| crystal | symmetry | system | method | remark | maximum zone-center phonon frequency (no LO-TO splitting) [cm⁻¹] |
|---|---|---|---|---|---|
| Mo₂Cr₃Fe | #166 | at 12 GPa | PET-OMat-S (machine-learned potential) | without LO-TO splitting | 419 |